PET-OMat-S (machine-learned potential) run on Hf₅Ag₃ (P4/mmm, #123) finished: K0 = 108 GPa